LiCu2Ge (Fm-3m) was studied in r2SCAN meta-GGA, where its ω_log (r2SCAN) equals 12.6 meV, its defect-free London length λL with the r2SCAN functional equals 30 nm, its clean-limit coherence length (r2SCAN) equals 8496 nm and its λep⟨(ħω)²⟩ with the r²SCAN functional equals 124 meV². Within r2SCAN meta-GGA, Zr5N4 (Cmmm) is found to have an ω_log (r2SCAN) of 21.7 meV, a defect-free London length λL with the r2SCAN functional of 70 nm, a ξ0 (clean limit) of 17 nm, a relative width of the superconducting gap distribution on the Fermi surface (r2SCAN functional) of 37 % and a λep⟨(ħω)²⟩ with the r²SCAN functional of 935 meV². Nb3As2Te2 (P-3m1) was studied in r2SCAN meta-GGA, where its ω_log (r2SCAN) equals 11.3 meV, its defect-free London length λL with the r2SCAN functional equals 105 nm, its clean-limit coherence length (r2SCAN) equals 51 nm, its relative width of the superconducting gap distribution on the Fermi surface (r2SCAN functional) equals 60 % and its λep⟨(ħω)²⟩ with the r²SCAN functional equals 193 meV². Cu6GeAs (Fm-3m) was studied in r2SCAN meta-GGA, where its ω_log (r2SCAN) equals 14.2 meV, its defect-free London length λL with the r2SCAN functional equals 31 nm, its clean-limit coherence length (r2SCAN) equals 3595 nm and its λep⟨(ħω)²⟩ with the r²SCAN functional equals 101 meV².